Simulation summary

Q: What does LAK give for OsRuN₄ [No. 10] ((1,1) superlattice) (remark: doubtful: it includes the strain energy of another functional's geometry)?
A: The formation energy per atom is 0.36 eV per atom.

Task: estimate the MS-PBEl result for Mg₂Co₂Ga₃ [No. 12].
Answer: mean density of states in a window of roughly ±0.4 eV centred on E_F 0.572 states/eV per atom